{"formula": "Ga2Ta3", "sg": "P4/mbm, No. 127", "case": "(100) face, 3.4 Å film", "xc": "PET-OMAD-S (machine-learned potential)", "surface energy per unit area [J m-2]": 2.74}
{"formula": "Mo3S4Se2", "sg": "Cm, No. 8", "xc": "PBE+D3(BJ)", "remark": "doubtful", "average electron effective mass [m_0]": 0.62}
{"formula": "La2SSe2", "sg": "P-6m2, No. 187", "xc": "DFT (PBE)", "remark": "without LO-TO splitting", "highest-frequency Γ mode without LO–TO splitting [cm^-1]": 303}
{"formula": "Mg3SbAs", "sg": "Cmme, No. 67", "xc": "DFT (PBEsol)", "K0 [GPa]": 45}
{"formula": "Sb4SSeTe4", "case": "2D sheet", "xc": "DFT (PBEsol)", "cell parameter a [Å]": 4.133, "b-axis length [Å]": 7.155, "height difference Δz between the highest and lowest atoms [Å]": 7.259}
{"formula": "MgZnSe2", "sg": "P3m1", "case": "(11-20) surface, 6.1 Å film", "xc": "DFT (PBE)", "remark": "doubtful: it includes the strain energy of another functional's geometry", "surface energy per unit area [J m-2]": 0.35}
{"formula": "TaN", "sg": "P63/mmc", "case": "(10-10) surface, 10.0 Å film", "xc": "DFT (PBEsol)", "E_vac − EF [eV]": 4.38, "measured": "TaN (phase not stated): work function = 4.3 eV (film, approximate, gate metal)"}
{"formula": "ordered Ge0.5Si0.5O2", "sg": "Pmn21, No. 31", "xc": "DFT (PBE)", "ΔEf [eV/atom]": -1.98}